quartz (SiO2) (space group P3_221), oxygen–arsenic defect pair (O_i–As_Si), in the q = +1 charge state; DFT-r2SCAN; net Bader charge of one oxygen atom located 4.0 Å from the centre of the defect: -1.61 e